Crystal & Space group & Theory & Remark & Formation enthalpy [eV atom⁻¹] \\
\hline
CaYIr$_{2}$ & P4/mmm, #123 & DFT-LDA & doubtful: it includes the strain energy of another functional's geometry & -0.47 \\